Simulation summary

HSE06 (relaxed in HSE06) run on substitutional N at the O site in low-density amorphous InGaZnO₄ (ρ = 5.53 g/cm³), O site with original O–In bond lengths of 2.13, 2.16, 2.22 and 2.34 Å, EF at the CBM, referenced to ½N₂ and ½O₂ (remark: a learned potential made the glass; not checked against measurements, and a related check on crystals missed; one site in one model) finished: defect formation energy E^f[X^q] for q = +1 = 5.66 eV, defect formation energy E^f[X^q] for q = 0 = 4.74 eV, defect formation energy E^f[X^q] for q = -1 = 3.72 eV